Calculated properties

| Formula | Case | Theory | Remark | Hf 4f7/2 chemical shift referenced to the substrate's own Hf 4f7/2 line [eV] |
|---|---|---|---|---|
| F-terminated amorphous HfO2 (6.7 F nm⁻²) | surface Hf atom (bonded to 5 O and F, and to O of the adsorbate; 3.4 Å below the adsorbate-free surface's top heavy atom) beside intact adsorbed MoO2Cl2, adsorbed at an areal density of 0.84/nm² | PBEsol ΔSCF on r2SCAN+rVV10 geometries | its lab check passed, but had no case like this; one small patch, and a learned potential made the glass; the surface is metastable, as it has a lower form; at best metastable, as a reacted form is lower; less sure for a transition metal in a compound | 0.45 |